Calculated properties

Within harmonic transition-state theory on r²SCAN+rVV10//rev-vdW-DF2, the reaction MoCp2* + O* → Mo(Cp)* + cyclo[CH(O)CHCHCHCH]* on Mo(321) (remark: the same calculation in rev-vdW-DF2 missed its lab check on barriers; an adsorbate's ring lies on the surface, and has nearly left its metal; the barrier may be far too high, as the path may not begin at the reactant's lowest pose; only an estimate, as no saddle converged) is found to have a log10 of the forward rate constant in s⁻¹ (200 °C, per site at unit coverages) of -18.9, a log10 of the forward rate constant in s⁻¹ (300 °C, per site at unit coverages) of -13.2 and a log10 of the forward rate constant in s⁻¹ (400 °C, per site at unit coverages) of -9.1.
the reaction Ir(C2H4)2(acac)* + O* → Ir(CH3C(O)CC(CH3)O)(C2H4)2* + OH* on Ir(111) precovered with 7.4 O per nm² (1.61 nm² cell, acac: acetylacetonate) was studied in harmonic transition-state theory on RPBE//rev-vdW-DF2 (remark: may be too fast, as any rise to the separated fragments isn't counted), where its log10 of the forward rate constant in s⁻¹ (200 °C, per site at unit coverages) equals -0.7, its log10 of the forward rate constant in s⁻¹ (300 °C, per site at unit coverages) equals 1.7 and its log10 of the forward rate constant in s⁻¹ (400 °C, per site at unit coverages) equals 3.4.
Within harmonic transition-state theory on r²SCAN+rVV10//rev-vdW-DF2, the (CH3)3CNH2* → CH3C(CH2)(CH3)NH2* + H* step on ruthenium(0001) carrying 3.1 preadsorbed N,N'-dimethylacetamidinate (Me-amd) ligands per nm² (1.59 nm² cell, Me-amd: N,N'-dimethylacetamidinate) (remark: the same calculation in rev-vdW-DF2 missed its lab check on clean surfaces' barriers; may be too fast, as any rise to the separated fragments isn't counted) is found to have a log10 of the forward rate constant in s⁻¹ (200 °C) of 2.2, a log10 of the forward rate constant in s⁻¹ (300 °C) of 3.6, a log10 of the forward rate constant in s⁻¹ (400 °C) of 4.6 and a log10 of the reaction probability per collision from the gas (300 °C, if the layer doesn't block it) of -9.0.
(CH3)3CNH2(ads) → CH3C(CH2)(CH3)NH2(ads) + H(ads) on Rh(111) with 1.3 nm⁻² of preadsorbed hexafluoroacetylacetonate (1.57 nm² cell, hfac: hexafluoroacetylacetonate) was studied in harmonic transition-state theory on optB88-vdW//rev-vdW-DF2 (remark: the same calculation in rev-vdW-DF2 missed its lab check on clean surfaces' barriers; may be too fast, as any rise to the separated fragments isn't counted), where its log10 of the forward rate constant in s⁻¹ (200 °C) equals 6.5, its log10 of the forward rate constant in s⁻¹ (300 °C) equals 7.7 and its log10 of the forward rate constant in s⁻¹ (400 °C) equals 8.5.